As4SO3 in P1 | HSE06+D3(BJ) | theoretical Eg 1.05 eV